{"compound": "Ba2AuP", "space_group": "R-3m", "method": "DD-RSH-CAM", "calculated smallest direct gap [eV]": 1.229}
{"compound": "CsRbHOF", "space_group": "Cm", "method": "DFT-HSE06", "calculated smallest direct gap [eV]": 5.142}